{"compound": "amorphous Ga-Zn oxide (Ga:Zn = 5:1)", "system": "Ga atom (bonded to 5 O; 3.90 Å from the defect) at interstitial H (charge +1; as a hydroxyl; nearest metals Ga at 2.4 Å, Ga at 2.5 Å, Ga at 2.9 Å, Ga at 3.1 Å and Zn at 3.3 Å)", "method": "LAK on r²SCAN geometries", "remark": "such values missed their lab check; a learned potential made the glass; the sign means little, as η is near 1", "C_Q(⁷¹Ga) [MHz]": 20.1}
{"compound": "amorphous 2:3:1 indium-gallium-zinc oxide", "system": "Ga atom (bonded to 4 O at 1.80 to 1.91 Å) (the lower in coupling of 2 such), defect-free, quenched sample 4", "method": "r²SCAN with semicore states", "remark": "such values missed their lab check; a learned potential made the glass", "C_Q(⁷¹Ga) [MHz]": -18.1}
{"compound": "amorphous 1:3:6 indium-gallium-zinc oxide", "system": "Ga atom (neighbours O at 1.82, 1.88, 1.89 and 1.89 Å; nearest metal Ga at 3.02 Å; 2.87 Å from the defect) at interstitial H (charge +1; as a hydroxyl; nearest metals Ga at 2.4 Å, Ga at 2.5 Å, Zn at 2.6 Å, Zn at 2.7 Å and Ga at 2.9 Å)", "method": "LAK on r²SCAN geometries", "remark": "such values missed their lab check; a learned potential made the glass", "C_Q(⁷¹Ga) [MHz]": 9.8, "EFG asymmetry parameter η": 0.67}
{"compound": "a-InGaO (In:Ga = 1:2)", "system": "Ga atom (bonded to 4 O; 3.51 Å from the defect) at an O vacancy with one H 3.4 Å away (charge +1; as H on metal; the missing O was bonded to 1 In and 3 Ga; the metals nearest to the vacant site are Ga at 1.8 Å, Ga at 2.0 Å, Ga at 2.2 Å, In at 2.7 Å and Ga at 3.3 Å)", "method": "LAK on r²SCAN geometries", "remark": "such values missed their lab check; a learned potential made the glass; the sign means little, as η is near 1", "C_Q(⁷¹Ga) [MHz]": -9.7}